Calculated properties

| Compound | Space group | Theory | ΔEf [eV atom⁻¹] |
|---|---|---|---|
| Sr3CaO8 | P2, no. 3 | r²SCAN | -2.10 |